We ran optB88-vdW//r²SCAN+rVV10 on the reaction [C5H5N]* + Ru(tmm)(CO)3 → [C5H5N]Ru(tmm)(CO)2* + CO (Ru(tmm)(CO)3 = tricarbonyl(trimethylenemethane)ruthenium) at a full inhibitor layer of pyridine (bound by pyridine → pyridine*; 2.5 per nm²) on bare Ru(0001) slab (supercell area of 1.57 nm²) (remark: not checked against measurements) and found that its reaction energy before product desorption, relative to the separated reactants is 0.35 eV and its overall reaction energy, separated reactants to separated products is 0.54 eV.
We ran r²SCAN+rVV10//rev-vdW-DF2 on the reaction CHCHC(C)O* + O* → CCHC(C)O* + OH* on Mo(321) (remark: not checked against measurements) and found that its reaction energy E_rxn, non-interacting separate adsorbates is 0.44 eV.